First-principles data

HSE06, on the structure from r²SCAN+rVV10 predicts that PoO₂ (Fm-3m) has a high-frequency dielectric constant (HSE06) of 6.99.

HSE06, on the structure from r²SCANh gives ilmenite CdTiO₃ (R-3) a high-frequency dielectric constant (HSE06) of 4.73.

HSE06, on the structure from r²SCANh gives BaTi5O11 (P21/c) a high-frequency dielectric constant (HSE06) of 4.90.

HSE06, on the structure from r²SCANh gives MgTiN₂ (R-3m) a high-frequency dielectric constant (HSE06) of 8.55.

HSE06, on the structure from r²SCAN+rVV10 gives Ba₂Bi₂O₅ (P2₁/c) a high-frequency dielectric constant (HSE06) of 4.64.

HSE06, on the structure from r²SCAN gives LaGeBO5 (P31) a high-frequency dielectric constant (HSE06) of 3.30.

HSE06, on the structure from r²SCAN predicts that LiNbO3-type LiTaO₃ has a high-frequency dielectric constant (HSE06) of 4.33. When it is measured, the electronic permittivity is 4.527 (single crystal, along c, 300 K, polarized infrared reflectivity).

HSE06, on the structure from r²SCAN gives BaSr₂O₃ (P-3m1) a high-frequency dielectric constant (HSE06) of 3.50.

HSE06, on the structure from r²SCAN gives GdBiO3 (R-3) a high-frequency dielectric constant (HSE06) of 4.71.

HSE06, on the structure from r²SCAN+rVV10 gives ordered Hg₀.₅Cd₀.₂₅Zn₀.₂₅S (I-42m) a high-frequency dielectric constant (HSE06) of 6.34.

HSE06, on the structure from r²SCAN+rVV10 gives MgB2O4 (C2/c) a high-frequency dielectric constant (HSE06) of 2.83.

HSE06, on the structure from r²SCANh gives BaMo₃O₁₀ (P2₁/c) a high-frequency dielectric constant (HSE06) of 4.08.

HSE06, on the structure from r²SCAN+U predicts that forsterite (Mg₂SiO₄) (Pnma) has a high-frequency dielectric constant (HSE06) of 2.69.

HSE06, on the structure from r²SCANh predicts that Ca₃Pb₂O₇ (Cmc2₁) has a high-frequency dielectric constant (HSE06) of 4.32.

HSE06, on the structure from r²SCANh predicts that Ca₃In₂O₆ (Pmc2₁) has a high-frequency dielectric constant (HSE06) of 3.69.

HSE06, on the structure from r²SCANh gives Rb2TeS4 (C2/m) a high-frequency dielectric constant (HSE06) of 5.24.

HSE06, on the structure from r²SCAN gives NaY₂F₇ (R-3m) a high-frequency dielectric constant (HSE06) of 2.12.

HSE06, on the structure from r²SCANh gives ZnMoO4 (P2/c) a high-frequency dielectric constant (HSE06) of 4.90.

HSE06, on the structure from HSEsol gives RbKSbF₅ (Cmcm) a high-frequency dielectric constant (HSE06) of 2.23.

HSE06, on the structure from r²SCAN+rVV10 gives CuAlSeS (I2₁2₁2₁) a high-frequency dielectric constant (HSE06) of 5.93.

HSE06, on the structure from r²SCAN gives Ga3AlN4 (Pm) a high-frequency dielectric constant (HSE06) of 4.87.

HSE06, on the structure from r²SCAN+U predicts that BiNi₂InO₆ (R3) has a high-frequency dielectric constant (HSE06) of 5.22.

HSE06, on the structure from r²SCAN+rVV10 predicts that orthorhombic CaTiO₃ (Pnma) has a high-frequency dielectric constant (HSE06) of 5.01. Experimentally, CaTiO3 (Pnma) has an electronic permittivity of 6 (square of refractive index).

HSE06, on the structure from r²SCAN+rVV10 predicts that CuAu-ordered GaSb₀.₅As₀.₅ (P-4m2) has a high-frequency dielectric constant (HSE06) of 12.66.

HSE06, on the structure from HSEsol predicts that CdZn3Se4 (P-43m) has a high-frequency dielectric constant (HSE06) of 6.07.

HSE06, on the structure from r²SCAN+U predicts that CdNi2TeO6 (R3) has a high-frequency dielectric constant (HSE06) of 4.22.

HSE06, on the structure from r²SCAN predicts that ZnHfO₃ (R3c) has a high-frequency dielectric constant (HSE06) of 4.10.

HSE06, on the structure from r²SCANh predicts that BiScO₄ (P2/c) has a high-frequency dielectric constant (HSE06) of 4.76.

HSE06, on the structure from r²SCAN predicts that Cu₂ZrSeS₂ (C2/m) has a high-frequency dielectric constant (HSE06) of 7.81.

HSE06, on the structure from r²SCAN+U predicts that SrV₃O₇ (Pmmn) has a high-frequency dielectric constant (HSE06) of 3.50.

HSE06, on the structure from r²SCAN predicts that YMoN3 (C2/c) has a high-frequency dielectric constant (HSE06) of 6.69.

HSE06, on the structure from r²SCANh predicts that ordered Hg₀.₂₅Zn₀.₇₅O (Pmn2₁) has a high-frequency dielectric constant (HSE06) of 4.66.